First-principles data

Task: estimate the DFT-PBEsol result for randomly located scandium vacancy defects (V_Sc) in AlSc [Pm-3m] (c = 6.1/100 per lattice site, or 12% relative to Sc sites only).
Answer: typical nearest-neighbor distance d(Sc–Sc) 3.17 angstrom, typical shortest Sc–Al distance for each Sc atom 2.84 angstrom and typical nearest-neighbor distance d(Al–Al) 2.92 angstrom

Q: What does DFT-PBEsol give for randomly distributed substitutional Al on Sc sites in ScAl3 [Pm-3m] (c = 12.0/100 per lattice site, or 48% relative to Sc sites only)?
A: The typical nearest-neighbor distance d(Sc–Sc) is 4.00 angstrom, the typical shortest Sc–Al distance for each Sc atom is 2.84 angstrom and the typical nearest-neighbor distance d(Al–Al) is 2.83 angstrom.